ferroelectric orthorhombic HfO2, Sc at the Hf position, q = 0, S = 1/2, approximately C1 symmetry by r2SCAN on HSE06 geometries (remark: a lower, rearranged state exists; the electron may be partly the host's own) → total spin-up minus spin-down population of the Hf atoms -0.03 electrons, total spin-up minus spin-down population of the O atoms 1.04 electrons, total spin-up minus spin-down population of the Sc atoms -0.01 electrons